DFT results

According to DFT (PBE), TiCuSi in P-62m has a volume of 13.9 Å³/atom. At the r2SCAN+rVV10 level, Li5AgAs2 in P-6m2, No. 187 shows a volume of 16.4 Å³/atom.